Computed values

## monoclinic Ga$_2$O$_3$, gallium-site vanadium, charge 0, spin 1, on the Ga site with 6 O at a mean 2.00 Å, about Cs symmetry, nucleus: Ga with 4 O at 1.83 to 1.86 Å, 3.33 Å from the atom with the most spin, mean of 2 alike
HSE06 results
remark: the isotropic part lacks core polarization
principal ⁶⁹Ga hyperfine value (smallest in size): 18.3 MHz
principal ⁶⁹Ga hyperfine value (middle in size): 18.4 MHz
principal ⁶⁹Ga hyperfine value (largest in size): 21.4 MHz